Simulation summary

Formula & Symmetry & Theory & E$_{mix}$ (ref. SiGe and SnGe, both F-43m) [meV per atom] \\
\hline
SnSiGe2 & P-4m2 & PET-OMAD-S (machine-learned potential) & 38.44 \\
ordered Sn$_{0.125}$Si$_{0.375}$Ge$_{0.5}$ & P-43m & PBE & 41.46 \\